DFT results

amorphous InGaZnO4 (cooled at 3 K/ps), nearest metal to an H on metal at an O vacancy holding one H (charge +1) by LAK on r2SCAN geometries (remark: such values missed their lab check; a learned potential made the glass; some sites include a lasting rearrangement of the glass) -> maximum absolute ⁷¹Ga quadrupolar coupling constant C_Q among 10 sites where that atom is Ga 21.7 MHz, 1σ dispersion of the absolute quadrupole coupling constant C_Q of gallium-71 over 10 sites occupied by gallium 3.9 MHz